## ligand dissociation Al(acac)(CH3)2* → Al(acac)(CH3)* + CH3* on the Mo(111) surface, acac: acetylacetonate
RPBE//rev-vdW-DF2 results
remark: this method puts whole depositions too far uphill
reaction energy with each species adsorbed separately: -0.29 eV

## α-Ga2O3 (R-3c) with In on 6.25% of the Ga sites (2.6×10²¹ cm⁻³), periodic array of neutral dopants, at the undoped r2SCAN lattice, no spin-orbit coupling
TASK on r²SCAN geometries results
remark: not checked against measurements
free carriers per dopant in the host bands: 0.00